When Ti3WC4 in Pm-3m is calculated with r²SCAN, the E_f is -0.78 eV atom⁻¹.
When Rh2 Sb1 Y1 in Fm-3m is calculated with r²SCAN, the net magnetization is 0.00 μB/atom.
We ran G0W0 from r2SCAN on Cl13 Li5 Pb2 in P-1 and found that its theoretical G0W0 band gap is 3.50 eV.
We ran r²SCAN on Br1 Cl3 Li4 in P-43m and found that its E_f is -1.98 eV atom⁻¹.
When vacancy-ordered double perovskite K2TiCl6 in Fm-3m is calculated with r2SCAN+rVV10, the m*_DOS,e is 10.19 m_e, the minimum directional electron effective mass is 3.02 m_e, the m*_e along the heaviest axis is 3.02 m_e, the vertical energy gap from the conduction band edge to the next band up is 0.40 eV, the valence-band DOS effective mass is 7.04 m_e and the lowest hole effective mass in any crystal direction is 1.76 m_e.
We ran r2SCAN+rVV10 on In2 O6 Te1 in P321 and found that its theoretical density is 6.82 g/cm^3, its formation energy ΔE_cp relative to the most competing phases is -91 meV atom⁻¹ and its cohesion energy is 4.42 eV atom⁻¹.
When Au2 Sc1(112) in I4/mmm is calculated with r2SCAN+rVV10, the surface energy γ is 1.67 J/m².
We ran r²SCAN on C4 Hf3 Mo2 in C2/m and found that its net magnetization is 0.00 μB/atom.
When In1 Li4 Pt1 in P6/mmm is calculated with r²SCAN, the theoretical VBM–CBM gap is 0.00 eV.
When Be1 La1 Rh3 in Pm-3m is calculated with r²SCAN, the E_f is -0.54 eV atom⁻¹.
When silicon (dopant: gallium, concentration: 10^16 atoms/cm³, growth temperature: 1200 °C) is calculated with VASP (PBEsol) (remark: an upper limit), the log₁₀(compensating charge density/cm⁻³) is 12.
We ran r²SCAN on ThCr2Si2-type BaNi₂As₂(102) (non-spin-polarized) and found that its surface energy γ is 0.69 J/m².